DFT results

Zn2GeO4 (space group I-42m, #121) / DFT-HSE06 / enthalpy of formation: -1.65 eV per atom
In2Al2NSb3 (space group P-4m2, #115) / GAM / enthalpy of formation: 0.44 eV per atom
LaYIn2O6 (space group Pmn21, #31) / DFT-r2SCAN / enthalpy of formation: -2.81 eV per atom
beta-Nb2C / AM05 (remark: doubtful: it includes the strain energy of another functional's geometry) / enthalpy of formation: -0.57 eV per atom [experiment: Nb2C (phase not stated): formation enthalpy = -45.4 kcal/mol (298 K)]
TaNbRh2In (space group Cmcm, #63) / PET-OMat-S (machine-learned potential) / enthalpy of formation: -0.39 eV per atom
La2PdZnAs2O2 (space group P-4m2, #115) / DFT-HSE06 / enthalpy of formation: -1.97 eV per atom
Au5Sn (space group C2, #5) / AM05 / enthalpy of formation: -0.06 eV per atom [experiment: Au5Sn (ζ′, hcp, R32): formation enthalpy = -34.8 kJ/mol]
PoAlGaS4 (space group I-4, #82) / BLYP (remark: doubtful: it includes the strain energy of another functional's geometry) / enthalpy of formation: -0.67 eV per atom
Hf4GeSi (space group I422, #97) / BLYP (remark: doubtful: it includes the strain energy of another functional's geometry) / enthalpy of formation: -0.50 eV per atom
Zr2WTiSi4 (space group Pm, #6) / DFT (LDA) (remark: doubtful: it includes the strain energy of another functional's geometry) / enthalpy of formation: -0.68 eV per atom
Cu2InBTe4 (space group I-4, #82) / DFT-PBEsol / enthalpy of formation: 0.00 eV per atom
MgHg5S5Se (space group Cm, #8) / LAK (remark: doubtful: it includes the strain energy of another functional's geometry) / enthalpy of formation: -0.30 eV per atom
RbAgAlF6 (space group C2, #5) / DFT-PBEsol / enthalpy of formation: -2.56 eV per atom
ZnGa2SnN4 (space group I-4, #82) / AM05 (remark: doubtful: it includes the strain energy of another functional's geometry) / enthalpy of formation: -0.24 eV per atom
Ta2SiGe3 (space group Cm, #8) / DFT (LDA) (remark: doubtful: it includes the strain energy of another functional's geometry) / enthalpy of formation: -0.31 eV per atom
MgSn2S2Se (space group Immm, #71) / r²SCAN+rVV10 / enthalpy of formation: -0.80 eV per atom
AgPbIrH6 (space group P3m1, #156) / DFT-r2SCAN / enthalpy of formation: 0.06 eV per atom
BaZnGa3 (space group I4mm) / PET-OMat-S (machine-learned potential) / enthalpy of formation: -0.40 eV per atom
LaTi2CoIr (space group Cmcm) / optPBE-vdW / enthalpy of formation: -0.58 eV per atom
IrCo3Al4 (space group P4/mmm, #123) / DFT-PBEsol / enthalpy of formation: -0.69 eV per atom
ZrV2B6 (space group P6/mmm) / DFT-HSE06 (remark: doubtful: it includes the strain energy of another functional's geometry) / enthalpy of formation: -0.81 eV per atom
elpasolite Cs2AgScBr6 / AM05 (remark: doubtful: it includes the strain energy of another functional's geometry) / enthalpy of formation: -1.54 eV per atom
LiSnGaF6 (space group P312, #149) / DFT-PBEsol / enthalpy of formation: -2.60 eV per atom
Pb2GeSi (space group P3m1, #156) / DFT-HSE06 (remark: doubtful: it includes the strain energy of another functional's geometry) / enthalpy of formation: 0.37 eV per atom